Calculated properties

Within optB88-vdW, In5Te2Se2S(11-20) surface (space group R3m, No. 160) (8.3 Å film) (remark: doubtful: it includes the strain energy of another functional's geometry) is found to have a surface formation energy of 0.30 J m-2.
Within DFT-r2SCAN, VB3(001) surface (space group C2/m, No. 12) (11.0 Å film) is found to have a surface formation energy of 3.66 J m-2.
Hf3Cu4Si2(10-10) surface (space group P-62m, No. 189) (21.6 Å film) was studied in HSE03 (remark: doubtful: it includes the strain energy of another functional's geometry), where its surface formation energy equals 2.34 J m-2.
Pt3Ni5(11-20) surface (space group R3m, No. 160) (6.6 Å film) was studied in MACE-MPA-0 (machine-learned potential), where its surface formation energy equals 2.17 J m-2.
Ti2PtAl3(010) surface (space group Cmmm, No. 65) (12.0 Å film) was studied in DFT-r2SCAN, where its surface formation energy equals 1.97 J m-2.
Within DFT (LDA), the (10-11) surface of BaCa2P2 (space group P-3m1) (14.5 Å film) (remark: doubtful: it includes the strain energy of another functional's geometry) is found to have a surface formation energy of 0.56 J m-2.
Within DFT-PBEsol, the (100) surface of PuMn2Si2 (space group I4/mmm) (3.8 Å film) (remark: doubtful) is found to have a surface formation energy of 2.00 J m-2.
Within r2SCAN+rVV10, La2GeS5(100) surface (space group Pbam, No. 55) (3.9 Å film) is found to have a surface formation energy of 0.76 J m-2.